Simulation summary

Ti2Pt3SSe9 (P3m1, #156) | LAK | calculated energy gap: 0.00 eV